Calculated properties

compound	symmetry	system	method	result
TiAl₂	Cmmm	-	DFT-r2SCAN	maximum first-shell Ti–neighbour separation r_max 2.988 Å
Ti₅Pt	Cmmm	+3% uniaxial strain along [010]	DFT-r2SCAN	maximum first-shell Ti–neighbour separation r_max 3.443 Å; average strain perpendicular to the loading direction -0.824 %
Ti₇W₅	Cmmm	-3% biaxial strain in the (001) plane	DFT-r2SCAN	maximum first-shell Ti–neighbour separation r_max 3.357 Å; lattice strain perpendicular to the (001) planes 3.060 %
Ti₅Al	Cmmm	+1.6% biaxial strain in the (001) plane	DFT-r2SCAN	maximum first-shell Ti–neighbour separation r_max 2.954 Å; lattice strain perpendicular to the (001) planes -1.923 %
TiGa₂	Cmmm	+2.4% uniaxial strain along [010]	DFT-r2SCAN	maximum first-shell Ti–neighbour separation r_max 3.116 Å; average strain perpendicular to the loading direction -0.548 %
Ti₃Al₇	C2/m	-3.6% biaxial strain in the (001) plane	DFT-r2SCAN	maximum first-shell Ti–neighbour separation r_max 2.902 Å; lattice strain perpendicular to the (001) planes 2.246 %
TiSe	Pnma	-1.2% biaxial strain in the (001) plane	DFT-r2SCAN	maximum first-shell Ti–neighbour separation r_max 2.959 Å; lattice strain perpendicular to the (001) planes 1.034 %
TiV₂W	Immm	-3% biaxial strain in the (100) plane	DFT-r2SCAN	maximum first-shell Ti–neighbour separation r_max 3.194 Å; lattice strain perpendicular to the (100) planes 3.105 %
Ti₄Co₂AgIn₄	P2/m	-2.4% biaxial strain in the (001) plane	DFT-r2SCAN	maximum first-shell Ti–neighbour separation r_max 2.506 Å; lattice strain perpendicular to the (001) planes 1.972 %
TiNi5	Cmmm	+0.75% biaxial strain in the (001) plane	DFT-r2SCAN	maximum first-shell Ti–neighbour separation r_max 2.530 Å; lattice strain perpendicular to the (001) planes -0.927 %
WTi₂IrO₈	Cmm2	+0.75% uniaxial strain along [001]	DFT-r2SCAN	maximum first-shell Ti–neighbour separation r_max 2.057 Å; average strain perpendicular to the loading direction -0.261 %
Ti₂NbSb	Ama2	-	DFT-r2SCAN	maximum first-shell Ti–neighbour separation r_max 3.326 Å